ωB97M-V//r²SCAN+rVV10 gives the reaction Hf(SCH3)* + CH3SH(g) → Hf(SCH3)2* + H* (on O) at a top Hf atom (originally bonded to 6 O) on unmodified (-111) face of monoclinic-phase HfO2 (surface area of 1.31 nm² per cell) (remark: not checked against measurements) a reaction energy of ligand uptake of -1.48 eV.